DFT results

Within r2SCAN+U+rVV10, CuNi3O4 (space group C2/m) is found to have a magnetic moment of 0.00 μB/atom.
Sc6Ag5 (space group Immm, No. 71) was studied in DFT-r2SCAN, where its magnetic moment equals 0.00 μB/atom.
Within DFT-r2SCAN, CrN2 (space group P-6m2, No. 187) is found to have a magnetic moment of 0.00 μB/atom.
Within DFT-HSE06, LaYN2 (space group R-3m, No. 166) is found to have a magnetic moment of 0.00 μB/atom.